DFT results

Formula & Theory & Remark & E$_a$ from the adsorbed reactant [eV] \\
\hline
cyclo[CCH$_2$CH(O)CHCHCH]_ads → cyclo[CCHCH(O)CHCHCH]_ads + H_ads at the molybdenum (110) surface & rev-vdW-DF2 & this method missed its lab check & 0.46 \\
loss of one O atom from adsorbed CH$_3$O to the Ru(10$\bar{1}$5) surface, leaving CH$_3$* and O* & r²SCAN+rVV10//rev-vdW-DF2 & the same calculation in rev-vdW-DF2 missed its lab check & 1.49 \\
the reaction cyclo[CH2CH2CHCHCH]* → CpH* + H* on Rh(111) & optB88-vdW//rev-vdW-DF2 & the same calculation in rev-vdW-DF2 missed its lab check; the saddle is mainly another motion than the bond's breaking & 0.35 \\
loss of one H atom from adsorbed Ir(C$_2$H$_5$)(CO)$_3$ to the Ir(111) surface, leaving Ir(C$_2$H$_4$)(CO)$_3$* and H* & RPBE//rev-vdW-DF2 & a ligand is bound by another atom than usual; only an estimate, as no saddle converged; further bonds break past the saddle & 0.56 \\